Within HSE06, cubic KNaSrSn (F-43m) is found to have a calculated direct band gap of 1.30 eV.
tetragonal SrPdCl4 (I4/mcm) was studied in HSE06, where its calculated direct band gap equals 2.60 eV.
Within HSE06, rhombohedral Cs3Zr2Br9 (R3m) is found to have a calculated direct band gap of 1.58 eV.
Within r²SCAN, tetragonal CsMn2SbS (I4mm) is found to have a calculated direct band gap of 0.81 eV.
Within r2SCAN+D4, monoclinic IrSeBr (C2/m) is found to have a calculated direct band gap of 1.04 eV.
Within HSE06, rhombohedral Cs2GaSbBr6 (R-3) is found to have a calculated direct band gap of 0.64 eV.
tetragonal Tl2HgSiTe4 (P4/nbm) was studied in HSE06, where its calculated direct band gap equals 0.97 eV.
Within HSE06, WMoTe4 (P-6m2) is found to have a calculated direct band gap of 1.24 eV.